Computed values

* CaTi2O5 [Pmmn]: r2SCANh, of the electrons alone, at long wavelengths birefringence magnitude 0.073, optical refractive index 1.947
* triclinic NdAc3Be4O10 [P1]: r2SCAN, of the electrons alone, at long wavelengths birefringence magnitude 0.049, optical refractive index 2.013
* orthorhombic LaAsS3 [Pna21]: r2SCANh, of the electrons alone, at long wavelengths birefringence magnitude 0.081, optical refractive index 2.720
* orthorhombic TiGeWO6 [Cmmm]: HSE06, on the structure from r2SCAN, of the electrons alone, at long wavelengths birefringence magnitude 1.304, optical refractive index 2.842
* rhombohedral CuSiAsS [R3m]: r2SCANh, of the electrons alone, at long wavelengths birefringence magnitude 0.021, optical refractive index 3.023
* monoclinic VO2F [Cc]: r2SCAN, of the electrons alone, at long wavelengths birefringence magnitude 0.486, optical refractive index 2.188
* hexagonal Li2O2 [P-6]: r2SCAN, of the electrons alone, at long wavelengths birefringence magnitude 0.306, optical refractive index 1.658
* monoclinic CoSnTa2O8 [C2/c]: HSE06, on the structure from r2SCAN+U, of the electrons alone, at long wavelengths birefringence magnitude 0.081, optical refractive index 2.099
* Cs3TaO4 [P63mc]: PBE0, of the electrons alone, at long wavelengths birefringence magnitude 0.030, optical refractive index 1.590
* monoclinic KYSnS4 [P21]: HSEsol, of the electrons alone, at long wavelengths birefringence magnitude 0.316, optical refractive index 2.114
* triclinic Y2Zr2O7 [P-1]: r2SCAN, of the electrons alone, at long wavelengths birefringence magnitude 0.070, optical refractive index 2.063
* monoclinic Ac2BeO4 [P21/c]: r2SCAN, of the electrons alone, at long wavelengths birefringence magnitude 0.043, optical refractive index 2.075